{"formula": "cubic NdO2", "sg": "Fm-3m, no. 225", "case": "at 4 gigapascals", "xc": "rSCAN", "atomic volume [Å³/atom]": 13}
{"formula": "trigonal Zr2VSnSe8", "sg": "P-3m1, no. 164", "xc": "r2SCAN meta-GGA", "density of states within about 0.4 eV of the Fermi energy [states/eV per atom]": 0.261, "near-EF spin polarization [%]": 60.38, "maximum atom-resolved spin moment [μ_B]": 1.484}
{"formula": "tetragonal BaCaTiNbO6", "sg": "P4mm, no. 99", "case": "at 15 gigapascals", "xc": "DFT (PBEsol)", "total DOS at the Fermi energy [states/eV per atom]": 0.186}
{"formula": "monoclinic In4Ga2P3Sb3", "sg": "Cm, no. 8", "case": "-1.6% (001) biaxial strain", "xc": "PBEsol0", "computed electronic band gap [eV]": 1.1}